Computed values

Crystal; Space group; System; Theory; Remark; Result
stannite Cu2ZnGeS4; I-42m; As substituting for Ge, 1 in 5; r2SCAN meta-GGA; -; "net spin moment of the cell 1 μB; largest spin moment on one atom 0.118 μB"
monoclinic In2Ga2P3As; Pm, no. 6; point defect Pb_In (site 1 of 4), 1 out of 8; r2SCAN meta-GGA; doubtful; "net spin moment of the cell 0.185 μB; largest spin moment on one atom 0.035 μB"
triclinic BaLaMnNbO6; P1, no. 1; point defect V_O[0] (site 1 of 6), cell size N_atoms = 30; DFT (PBEsol); not the ground state; "net spin moment of the cell 13 μB; largest spin moment on one atom 4.023 μB"
CaMg5As4; P-3m1; In substituting for Mg (site 1 of 3), 1 in 35; DD-RSH-CAM; -; "net spin moment of the cell 1 μB; largest spin moment on one atom 0.275 μB"
orthorhombic silicon(II) chloride; Pnma, no. 62; point defect Si_Cl[0] (site 1 of 2), cell size N_atoms = 24; rVV10; -; "net spin moment of the cell 1 μB; largest spin moment on one atom 0.335 μB"
monoclinic MgCd3S3Se; Cm, no. 8; point defect V_Cd[0] (next to 2 S and 2 Se), cell size N_atoms = 48; AM05; doubtful: the moment doesn't fit the electron count, so bands are partly filled on this k-mesh; "net spin moment of the cell 0.752 μB; largest spin moment on one atom 0.100 μB"
tetragonal Ni2GaO4; I41/amd, no. 141; point defect Pt_Ni, 1 out of 8; HSE06 hybrid DFT; -; "net spin moment of the cell 12 μB; largest spin moment on one atom 1.691 μB"
K3NaFe2O8; P-3m1; Mn substituting for Fe, 1 in 4; r²SCAN+rVV10; -; "net spin moment of the cell 7 μB; largest spin moment on one atom 1.343 μB"
orthorhombic Y3Sc4N7; Imm2, no. 44; point defect Si_N (site 3 of 7), 1 out of 14; HSE06 hybrid DFT; doubtful; "net spin moment of the cell 0.500 μB; largest spin moment on one atom 0.122 μB"
α-divanadium pentoxide; Pmmn, no. 59; point defect Cu_V, 1 out of 8; DFT (PBEsol); -; "net spin moment of the cell 2 μB; largest spin moment on one atom 1.248 μB"
monoclinic lithium yttrium double tungstate; P2/c, no. 13; point defect W_Y[0], cell size N_atoms = 48; r²SCAN+D3(BJ); -; net spin moment of the cell 3 μB
In6GaNAs6; Cm; neutral In-on-As antisite (site 3 of 6), 42-atom cell; DFT (PBEsol); doubtful; "net spin moment of the cell 0.444 μB; largest spin moment on one atom 0.050 μB"
Ruddlesden–Popper Sr4Ti3O10; -; point defect Zr_Sr (9-fold site), x_Zr = 12.5%; DFT (PBEsol); doubtful: the moment doesn't fit the electron count, so bands are partly filled on this k-mesh; "net spin moment of the cell 0.825 μB; largest spin moment on one atom 0.153 μB"
monoclinic InAlN2; Pm, no. 6; point defect C_N (site 2 of 8), x_C = 6.25%; optPBE-vdW; doubtful: the k-mesh, or the interpolation on it, may be too coarse; "net spin moment of the cell 0.498 μB; largest spin moment on one atom 0.137 μB"
rhombohedral Ba2BiTaO6; R-3, no. 148; point defect Ru_Ta, 1 out of 4; DFT (PBEsol); -; "net spin moment of the cell 3 μB; largest spin moment on one atom 1.670 μB"
clinopyroxene CaMnSi2O6; -; point defect Ga_Si, 1 out of 8; PBEsol+U; not the ground state; "net spin moment of the cell 19 μB; largest spin moment on one atom 4.643 μB"
trigonal GaAl5P6; P31m, no. 157; point defect V_Al[0] (site 1 of 2), cell size N_atoms = 36; DFT-LDA; doubtful: the moment doesn't fit the electron count, so bands are partly filled on this k-mesh; "net spin moment of the cell 1.5 μB; largest spin moment on one atom 0.211 μB"
triclinic VNCl4; P-1, no. 2; point defect N_i[0], cell size N_atoms = 36; MVS; -; "net spin moment of the cell 2.946 μB; largest spin moment on one atom 1.717 μB"
orthorhombic ditantalum pentoxide; Pmmn, no. 59; point defect Zr_Ta, x_Zr = 25%; r2SCAN meta-GGA; -; "net spin moment of the cell 1 μB; largest spin moment on one atom 0.252 μB"
rhombohedral Ag2PbMnCl6; R-3, no. 148; point defect Cl_i[0], cell size N_atoms = 30; r2SCAN meta-GGA; -; "net spin moment of the cell 14 μB; largest spin moment on one atom 4.552 μB"
Cs2NaScH6; Fm-3m, #225; neutral sodium antisite on the scandium site, 40-atom cell; DFT-LDA; -; "net spin moment of the cell 2 μB; largest spin moment on one atom 0.106 μB"
HfGeO4; I41/a; V substituting for Ge, 1 in 4; N12; -; "net spin moment of the cell 1 μB; largest spin moment on one atom 0.896 μB"
LuF3; Pm-3m; neutral Cu interstitial, 32-atom cell; r²SCAN+D3(BJ); -; "net spin moment of the cell 1 μB; largest spin moment on one atom 0.559 μB"
orthorhombic MgVO3; Cmcm, no. 63; point defect W_V, 1 out of 8; r2SCAN meta-GGA; -; "net spin moment of the cell 7 μB; largest spin moment on one atom 0.866 μB"